Simulation summary

When substitutional F on the O site in zircon-type ZrSiO4 (charge 0, spin 1/2, about Cs symmetry, nucleus: Si with 4 O at 1.62 to 1.63 Å, 3.54 Å from the atom with the most spin) is calculated with PBEsol on HSE06 geometries (remark: this charge is never the stable one), the spin-up minus spin-down electron count in the atom's Voronoi cell is 0.002 electrons. We ran DD-PBE0 on HSE06 geometries on the Cl–Y complex (Cl(O)–Y(Zr)) in m-zirconium dioxide (charge -1, spin 1/2, on the O site with 3 Zr at a mean 2.09 Å, about C1 symmetry, nucleus: Y with 6 O at 2.16 to 2.35 Å and 1 Cl at 2.67 Å, part of the defect, 3.65 Å from the atom with the most spin) and found that its spin-up minus spin-down electron count in the atom's Voronoi cell is 0.002 electrons. We ran DD-PBE0 on HSE06 geometries on the Al–Ti complex (Al(Mg)–Ti(Mg)) in magnesium oxide in Fm-3m, no. 225 (charge 0, spin 3/2, about C2v symmetry, nucleus: Ti with 6 O at 2.23 to 2.24 Å, part of the defect and with the most spin) and found that its spin-up minus spin-down electron count in the atom's Voronoi cell is 2.270 electrons. We ran hybrid DFT (HSE06) on Ti on Hf's site next to Zr on Hf's site in HfO2 in Pca21 (charge +1, spin 1/2, about C1 symmetry, nucleus: Zr with 7 O at 2.01 to 2.51 Å, part of the defect, 4.68 Å from the atom with the most spin) (remark: a lower, rearranged state exists; the electron may be partly the host's own) and found that its spin-up minus spin-down electron count in the atom's Voronoi cell is 0.001 electrons, its site-projected net spin of p character (PAW sphere) is 0.001 electrons and its integrated d spin density inside the atomic PAW sphere is -0.001 electrons. When the Sc–vacancy complex (Sc(Si)–V(C)) in 4H-silicon carbide (4H polytype, charge 0, spin 1/2, on the hexagonal site of C and the quasi-cubic site of Si, about Cs symmetry, nucleus: Sc with 4 C at 2.13 to 2.91 Å, part of the defect, 2.84 Å from the atom with the most spin) is calculated with r2SCAN on HSE06 geometries, the spin-up minus spin-down electron count in the atom's Voronoi cell is 0.154 electrons. We ran DD-PBE0 on HSE06 geometries on the La–Sc complex (La(Zr)–Sc(Hf)) in HZO in Pc, no. 7 (polar orthorhombic phase, Hf and Zr in alternate (001) planes, charge -1, spin 1/2, about C1 symmetry, nucleus: Hf with 7 O at 2.03 to 2.26 Å, 3.98 Å from the atom with the most spin) (remark: this charge is never the stable one) and found that its spin-up minus spin-down electron count in the atom's Voronoi cell is 0.007 electrons. When substitutional Fe on the Si site in zinc-blende SiGe (an ordered alloy, charge -2, spin 2, about Td symmetry, nucleus: Ge with 4 Si at 2.40 Å, 9.09 Å from the atom with the most spin, mean of 12 alike) is calculated with PBEsol on HSE06 geometries (remark: a mean over unlike nuclei or directions), the spin-up minus spin-down electron count in the atom's Voronoi cell is 0.001 electrons. We ran hybrid DFT (HSE06) on the F–Hf complex (F(O)–Hf(Ge)) in hexagonal germania (charge 0, spin 1/2, about C1 symmetry, nucleus: Ge with 3 O at 1.75 to 1.77 Å, with the most spin) (remark: this charge is never the stable one) and found that its spin-up minus spin-down electron count in the atom's Voronoi cell is 0.467 electrons, its net s-electron spin within the atom's projector augmented-wave sphere is 0.153 electrons, its site-projected net spin of p character (PAW sphere) is 0.155 electrons and its integrated d spin density inside the atomic PAW sphere is 0.013 electrons.